First-principles data

Q: What does DD-PBE0 on HSE06 geometries give for Ca on Sn's site in rutile SnO2 (space group P42/mnm) (charge 0, spin 1, about C2v symmetry)?
A: The net spin on all the Ca atoms is -0.01 electrons, the net spin on all the O atoms is 2.04 electrons and the net spin on all the Sn atoms is -0.03 electrons.